First-principles data

[DFT (PBEsol)] tetragonal (P42/nmc) ZrO₂ doped with 6.25 at.% Ce (cation basis), film constrained in plane to the (001) net of the polar phase, biaxially strained by +1%, own lowest-energy orientation, alloy modeled by one Zr₃₀Ce₂O₆₄ SQS (remark: not checked against measurements): shortest edge of the pseudocubic cell = 5.062 Å, middle edge of the pseudocubic cell = 5.128 Å, longest edge of the pseudocubic cell = 5.326 Å
[DFT-LDA] Be-substituted m-phase HfO₂ (P21/c) with a Be cation fraction of 3.12% and a compensating O-vacancy fraction of 1.56%, film constrained in plane to the (001) net of the polar phase, biaxially strained by 0%, own lowest-energy orientation, alloy modeled by one Hf₃₁BeO₆₃ SQS (remark: not checked against measurements): shortest edge of the pseudocubic cell = 4.992 Å, middle edge of the pseudocubic cell = 5.182 Å, longest edge of the pseudocubic cell = 5.208 Å
[DFT-LDA] tetragonal (P42/nmc) ZrO2 with Ga on 6.25% of the cation sites and F on 3.12% of the anion sites, stress-free, one quasi-random Zr30Ga2O62F2 cell (remark: not checked against measurements): shortest edge of the pseudocubic cell = 5.024 Å, middle edge of the pseudocubic cell = 5.028 Å, longest edge of the pseudocubic cell = 5.119 Å
[r2SCAN meta-GGA] non-polar orthorhombic (Pbcn) HfO2 with Gd on 6.25% of the cation sites and compensating vacancies on 1.56% of the O sites, stress-free, one quasi-random Hf30Gd2O63 cell (remark: not checked against measurements): shortest edge of the pseudocubic cell = 4.953 Å, middle edge of the pseudocubic cell = 5.232 Å, longest edge of the pseudocubic cell = 5.708 Å
[r2SCAN meta-GGA] magnesium-doped ZrO₂ in the polar Pca2_1 phase, Mg on 3.12% of cation sites with compensating V_O on 1.56% of O sites, film constrained in plane to the (111) net of the polar phase, biaxially strained by -2%, own lowest-energy orientation, alloy modeled by one Zr₃₁MgO₆₃ SQS (remark: not checked against measurements): shortest edge of the pseudocubic cell = 5.042 Å, middle edge of the pseudocubic cell = 5.075 Å, longest edge of the pseudocubic cell = 5.232 Å
[r2SCAN meta-GGA] Al-substituted m-phase HfO₂ (P21/c) with an Al cation fraction of 12.5% and a compensating O-vacancy fraction of 3.12%, film constrained in plane to the (111) net of the polar phase, biaxially strained by -2%, own lowest-energy orientation, alloy modeled by one Hf₂₈Al₄O₆₂ SQS (remark: not checked against measurements): shortest edge of the pseudocubic cell = 5.029 Å, middle edge of the pseudocubic cell = 5.100 Å, longest edge of the pseudocubic cell = 5.323 Å
[r2SCAN+rVV10] monoclinic (P21/c) HfO2 with Gd on 6.25% of the cation sites and compensating vacancies on 1.56% of the O sites, clamped to the polar phase's (001) plane at 0% biaxial strain, in its own lowest orientation, one quasi-random Hf30Gd2O63 cell (remark: not checked against measurements): shortest edge of the pseudocubic cell = 5.036 Å, middle edge of the pseudocubic cell = 5.251 Å, longest edge of the pseudocubic cell = 5.284 Å
[DFT-LDA] Ce-doped m-ZrO₂ (P21/c), 3.12 cat% Ce, fully relaxed Zr₃₁CeO₆₄ supercell, one special quasi-random structure: shortest edge of the pseudocubic cell = 5.100 Å, middle edge of the pseudocubic cell = 5.192 Å, longest edge of the pseudocubic cell = 5.250 Å
[r2SCAN meta-GGA] P42/nmc ZrO₂ containing 12.5 cation% Nb and compensating cation vacancies on 3.12% of the cation sites, fully relaxed Zr₂₇Nb₄O₆₄ supercell, one special quasi-random structure (remark: not checked against measurements): shortest edge of the pseudocubic cell = 5.071 Å, middle edge of the pseudocubic cell = 5.087 Å, longest edge of the pseudocubic cell = 5.255 Å
[DFT-LDA] Hf₀.₅Zr₀.₅O₂ + 9.38 at.% Y + 9.38 at.% P (cation basis), orthorhombic Pbca, antipolar, fully relaxed Hf₁₃Zr₁₃Y₃P₃O₆₄ supercell, one special quasi-random structure (remark: not checked against measurements): shortest edge of the pseudocubic cell = 4.997 Å, middle edge of the pseudocubic cell = 5.100 Å, longest edge of the pseudocubic cell = 5.240 Å
[DFT (PBEsol)] Ga-substituted m-phase ZrO₂ (P21/c) with a Ga cation fraction of 6.25% and a compensating O-vacancy fraction of 1.56%, film constrained in plane to the (001) net of the polar phase, biaxially strained by -2%, own lowest-energy orientation, alloy modeled by one Zr₃₀Ga₂O₆₃ SQS (remark: not checked against measurements): shortest edge of the pseudocubic cell = 4.940 Å, middle edge of the pseudocubic cell = 5.142 Å, longest edge of the pseudocubic cell = 5.370 Å
[r2SCAN+rVV10] monoclinic (P21/c) Hf₀.₅Zr₀.₅O₂ with La on 12.5% and Ge on 6.25% of cation sites and compensating vacancies on 3.12% of O sites, fully relaxed Hf₁₃Zr₁₃La₄Ge₂O₆₂ supercell, one special quasi-random structure (remark: not checked against measurements): shortest edge of the pseudocubic cell = 5.165 Å, middle edge of the pseudocubic cell = 5.208 Å, longest edge of the pseudocubic cell = 5.320 Å
[r2SCAN+rVV10] monoclinic (P21/c) ZrO2 with Ti on 37.5% of the cation sites, stress-free, one quasi-random Zr20Ti12O64 cell (remark: not checked against measurements): shortest edge of the pseudocubic cell = 5.022 Å, middle edge of the pseudocubic cell = 5.073 Å, longest edge of the pseudocubic cell = 5.263 Å
[DFT (PBEsol)] antipolar Hf₀.₅Zr₀.₅O₂ (orthorhombic, Pbca, No. 61) with site occupancies of 6.25% V (cation) and 3.12% N (anion), fully relaxed Hf₁₅Zr₁₅V₂O₆₂N₂ supercell, one special quasi-random structure (remark: not checked against measurements): shortest edge of the pseudocubic cell = 4.988 Å, middle edge of the pseudocubic cell = 5.047 Å, longest edge of the pseudocubic cell = 5.215 Å
[DFT-LDA] Ce-doped m-HfO₂ (P21/c), 6.25 cat% Ce, film constrained in plane to the (001) net of the polar phase, biaxially strained by -3%, own lowest-energy orientation, alloy modeled by one Hf₃₀Ce₂O₆₄ SQS (remark: not checked against measurements): shortest edge of the pseudocubic cell = 4.856 Å, middle edge of the pseudocubic cell = 5.044 Å, longest edge of the pseudocubic cell = 5.370 Å
[DFT (PBEsol)] Ba-substituted m-phase Hf₀.₅Zr₀.₅O₂ (P21/c) with a Ba cation fraction of 3.12% and a compensating O-vacancy fraction of 1.56%, film constrained in plane to the (001) net of the polar phase, biaxially strained by -1%, own lowest-energy orientation, alloy modeled by one Zr₁₆Hf₁₅BaO₆₃ SQS (remark: not checked against measurements): shortest edge of the pseudocubic cell = 4.987 Å, middle edge of the pseudocubic cell = 5.210 Å, longest edge of the pseudocubic cell = 5.322 Å
[r2SCAN+rVV10] antipolar orthorhombic Pbca ZrO₂ with a gadolinium cation fraction of 6.25% and a compensating oxygen-vacancy concentration of 1.56% of O sites, film constrained in plane to the (001) net of the polar phase, biaxially strained by +1%, own lowest-energy orientation, alloy modeled by one Zr₃₀Gd₂O₆₃ SQS (remark: not checked against measurements): shortest edge of the pseudocubic cell = 5.020 Å, middle edge of the pseudocubic cell = 5.139 Å, longest edge of the pseudocubic cell = 5.330 Å
[DFT (PBEsol)] calcium-doped ZrO₂ in the polar Pca2_1 phase, Ca on 3.12% of cation sites with compensating V_O on 1.56% of O sites, film constrained in plane to the (111) net of the polar phase, biaxially strained by +1%, own lowest-energy orientation, alloy modeled by one Zr₃₁CaO₆₃ SQS (remark: not checked against measurements): shortest edge of the pseudocubic cell = 5.076 Å, middle edge of the pseudocubic cell = 5.104 Å, longest edge of the pseudocubic cell = 5.281 Å
[r2SCAN+rVV10] polar orthorhombic ZrO₂ (space group 29) with a cation-site Ge fraction of 6.25%, film constrained in plane to the (001) net of the polar phase, biaxially strained by +1%, own lowest-energy orientation, alloy modeled by one Zr₃₀Ge₂O₆₄ SQS (remark: not checked against measurements): shortest edge of the pseudocubic cell = 5.017 Å, middle edge of the pseudocubic cell = 5.093 Å, longest edge of the pseudocubic cell = 5.349 Å
[r2SCAN meta-GGA] t-phase Hf₀.₅Zr₀.₅O₂ (P42/nmc) with 6.25% Ga (cation-site basis) and 1.56% compensating O vacancies (O-site basis), film constrained in plane to the (111) net of the polar phase, biaxially strained by +2%, own lowest-energy orientation, alloy modeled by one Hf₁₅Zr₁₅Ga₂O₆₃ SQS (remark: not checked against measurements; the tetragonal cell is distorted, and is tetragonal only on average): shortest edge of the pseudocubic cell = 5.091 Å, middle edge of the pseudocubic cell = 5.098 Å, longest edge of the pseudocubic cell = 5.248 Å
[r2SCAN+rVV10] Ce-doped orthorhombic Pbcn HfO₂ with 3.12% of cation sites doped, fully relaxed Hf₃₁CeO₆₄ supercell, one special quasi-random structure: shortest edge of the pseudocubic cell = 4.924 Å, middle edge of the pseudocubic cell = 5.211 Å, longest edge of the pseudocubic cell = 5.708 Å
[r2SCAN+rVV10] t-phase HfO₂ (P42/nmc) with 6.25% Mg (cation-site basis) and 3.12% compensating O vacancies (O-site basis), fully relaxed Hf₃₀Mg₂O₆₂ supercell, one special quasi-random structure (remark: not checked against measurements; the tetragonal cell is distorted, and is tetragonal only on average): shortest edge of the pseudocubic cell = 5.059 Å, middle edge of the pseudocubic cell = 5.061 Å, longest edge of the pseudocubic cell = 5.133 Å
[r2SCAN meta-GGA] cation-anion co-doped m-ZrO₂ (P21/c), Ta on 12.5% of cation sites, N on 6.25% of anion sites, fully relaxed Zr₂₈Ta₄O₆₀N₄ supercell, one special quasi-random structure (remark: not checked against measurements): shortest edge of the pseudocubic cell = 5.134 Å, middle edge of the pseudocubic cell = 5.191 Å, longest edge of the pseudocubic cell = 5.326 Å
[r2SCAN+rVV10] (Al, Nb) co-doped monoclinic ZrO₂ (P21/c) with 12.5% Al and 12.5% Nb on the cation sites, fully relaxed Zr₂₄Al₄Nb₄O₆₄ supercell, one special quasi-random structure (remark: not checked against measurements): shortest edge of the pseudocubic cell = 5.069 Å, middle edge of the pseudocubic cell = 5.092 Å, longest edge of the pseudocubic cell = 5.314 Å
[DFT (PBEsol)] La-substituted m-phase ZrO₂ (P21/c) with a La cation fraction of 6.25% and a compensating O-vacancy fraction of 1.56%, film constrained in plane to the (001) net of the polar phase, biaxially strained by -3%, own lowest-energy orientation, alloy modeled by one Zr₃₀La₂O₆₃ SQS (remark: not checked against measurements): shortest edge of the pseudocubic cell = 4.924 Å, middle edge of the pseudocubic cell = 5.126 Å, longest edge of the pseudocubic cell = 5.419 Å
[r2SCAN+rVV10] Sc-substituted m-phase Hf₀.₅Zr₀.₅O₂ (P21/c) with a Sc cation fraction of 6.25% and a compensating O-vacancy fraction of 1.56%, fully relaxed Hf₁₅Zr₁₅Sc₂O₆₃ supercell, one special quasi-random structure (remark: not checked against measurements): shortest edge of the pseudocubic cell = 5.119 Å, middle edge of the pseudocubic cell = 5.193 Å, longest edge of the pseudocubic cell = 5.283 Å
[DFT-LDA] tetragonal (P42/nmc) HfO2 with uncompensated vacancies on 6.25% of the O sites, stress-free, Hf32O60 cell (remark: not checked against measurements; the tetragonal cell is distorted, and is tetragonal only on average): shortest edge of the pseudocubic cell = 5.004 Å, middle edge of the pseudocubic cell = 5.005 Å, longest edge of the pseudocubic cell = 5.086 Å
[DFT (PBEsol)] ZrO₂ + 6.25 at.% La + 6.25 at.% Ta (cation basis), orthorhombic Pbca, antipolar, fully relaxed Zr₂₈La₂Ta₂O₆₄ supercell, one special quasi-random structure (remark: not checked against measurements): shortest edge of the pseudocubic cell = 5.058 Å, middle edge of the pseudocubic cell = 5.103 Å, longest edge of the pseudocubic cell = 5.262 Å
[r2SCAN+rVV10] barium-doped HfO₂ in the polar Pca2_1 phase, Ba on 3.12% of cation sites with compensating V_O on 1.56% of O sites, film constrained in plane to the (001) net of the polar phase, biaxially strained by +1%, own lowest-energy orientation, alloy modeled by one Hf₃₁BaO₆₃ SQS (remark: not checked against measurements): shortest edge of the pseudocubic cell = 5.001 Å, middle edge of the pseudocubic cell = 5.069 Å, longest edge of the pseudocubic cell = 5.305 Å
[r2SCAN+rVV10] antipolar orthorhombic Pbca Hf₀.₅Zr₀.₅O₂ with an ytterbium cation fraction of 18.8% and a compensating oxygen-vacancy concentration of 4.69% of O sites, fully relaxed Hf₁₃Zr₁₃Yb₆O₆₁ supercell, one special quasi-random structure (remark: not checked against measurements; a more distorted form of the stress-free antipolar phase is lower): shortest edge of the pseudocubic cell = 5.089 Å, middle edge of the pseudocubic cell = 5.130 Å, longest edge of the pseudocubic cell = 5.211 Å
[DFT (PBEsol)] antipolar orthorhombic (Pbca) Hf0.5Zr0.5O2 with Ga on 12.5% of the cation sites and Ta on 12.5% of the cation sites, stress-free, one quasi-random Hf12Zr12Ga4Ta4O64 cell (remark: not checked against measurements): shortest edge of the pseudocubic cell = 4.957 Å, middle edge of the pseudocubic cell = 5.021 Å, longest edge of the pseudocubic cell = 5.185 Å
[r2SCAN+rVV10] tetragonal (P42/nmc) Hf0.5Zr0.5O2 with Si on 6.25% of the cation sites, clamped to the polar phase's (111) plane at 0% biaxial strain, in its own lowest orientation, one quasi-random Hf15Zr15Si2O64 cell (remark: not checked against measurements; the tetragonal cell is distorted, and is tetragonal only on average): shortest edge of the pseudocubic cell = 5.040 Å, middle edge of the pseudocubic cell = 5.068 Å, longest edge of the pseudocubic cell = 5.247 Å